DFT results

compound	symmetry	theory	result
Ta8SiGe3	P422	MACE-MPA-0 (machine-learned potential)	lowest ω_opt(Γ) (< 0 if imaginary) 72.91 cm⁻¹
Ca6HfS8	Fm-3m	r2SCAN meta-GGA	formation energy per atom -2.36 eV per atom